Calculated properties

Within r2SCAN on r2SCAN+rVV10 geometries, wurtzite GaN with Sc replacing Ga at the 180° domain wall on (101̄0) (zigzag inversion domain wall IDB*, defect charge 0, one defect in every 99 Å² of wall plane, wall held planar throughout its motion) (remark: not checked against measurements) is found to have an energy barrier for the DW to step through the point defect, easy direction of motion of 3.248 eV, an activation energy for the domain wall to step through the defect (harder direction) of 3.373 eV, an overall DW propagation barrier across the defect site (easier direction) of 3.533 eV, a highest overall energy barrier for domain-wall motion past the defect in the harder direction of 3.544 eV and a DW migration barrier, defect-free, same wall area of 3.418 eV.

Within DFT (r2SCAN), an O atom (bonded to 1 In and 2 Ga; 3.11 Å from the defect) at interstitial H (charge -1; as H on metal; nearest metals Ga at 1.6 Å, Zn at 2.9 Å, Ga at 3.2 Å, In at 3.2 Å and Ga at 3.3 Å) in am-InGaZnO₄ (remark: such values missed their lab check; a learned potential made the glass; usually not the lowest form at this charge) is found to have a NQCC C_Q for ¹⁷O of -4.32 MHz and a quadrupole asymmetry parameter η of 0.80.

The reaction O-H* + Ru(cymene)(chd) → O-Ru(chd)(cymene·H)* (Ru(cymene)(chd) = (1,3-cyclohexadiene)(p-cymene)ruthenium) at a full inhibitor layer of acetic acid (bound by AcOH + OH* → C2H3O2* + H2O; 3.4 per nm²), less one molecule per cell, on non-crystalline SiO₂ with 4.1 surface OH groups per square nanometer (1.45 nm² supercell, gas pressure 10 Pa) was studied in transition-state theory on ωB97M-V//r2SCAN+rVV10 (remark: not checked against measurements; an unconfirmed saddle; one patch of a glass that a learned potential made; the slab has a lower form; with estimated vibrations), where its log10(k/s⁻¹) from the adsorbed state at 250 °C equals -9.3.

Within HSE06 + Boltzmann transport with a constant mean free path, Ni₂Ga (space group P6₃/mmc, #194) (r2SCAN-optimized geometry) (remark: the same calculation in r2SCAN missed its lab check; the lattice has imaginary phonons at 295 K in one or more functionals; a component's sign depends on the scattering that is assumed; so anisotropic that a polycrystal's value can lie far from the mean) is found to have a normal Hall coefficient at 295 K (low field along a, negative for n-type conduction) of 0.025 ×10⁻¹⁰ m³/C, an ordinary Hall resistivity per unit field ρH/B at 295 K for weak B along c (negative for electron-like conduction) of 0.851 ×10⁻¹⁰ m³/C and an orientationally averaged weak-field ordinary Hall coefficient at 295 K of 0.301 ×10⁻¹⁰ m³/C.

Within r2SCAN+rVV10, NMe3 adsorbed on Si(100)-(2×1), with one H on each dimer atom (0.85 intact molecules per nm²) is found to have a distortion energy of the surface on adsorption of 0.00 eV, a distortion energy of the adsorbate, E_dist,ads of 0.00 eV, an interaction energy between the deformed adsorbate and the deformed surface of -0.27 eV and a change in nonlocal dispersion energy on adsorption of -0.18 eV.

Si_Sc-V_Sc pair in scandium monosilicide (ScSi) (space group Cmcm, #63) was studied in r2SCAN + transition-state theory with r2SCAN vibrations (remark: this method missed its lab check on diffusion in compounds; its lowest form is 2 × Sc vacancy plus Si interstitial; a lower path may exist), where its log10 of the defect diffusion coefficient along the b axis in cm²/s at 300 °C equals -19.8.

the dissociation of adsorbed TiHF into adsorbed TiF and H on the N/Ti-terminated TiN(100) surface was studied in harmonic transition-state theory on RPBE//rev-vdW-DF2, where its log₁₀ of the forward rate constant kf (s⁻¹) at 200 °C equals -3.5, its log₁₀ of the forward rate constant kf (s⁻¹) at 300 °C equals -0.6, its log₁₀ of the forward rate constant kf (s⁻¹) at 400 °C equals 1.4 and its lg(k_rev/s⁻¹) at 300 °C, site-normalised, unit coverages equals 7.8.

the reaction CHOH* → CH* + OH* on Mo(110) was studied in optB88-vdW//rev-vdW-DF2 (remark: the same calculation in rev-vdW-DF2 missed its lab check), where its reaction barrier measured from the adsorbed reactant equals 0.16 eV.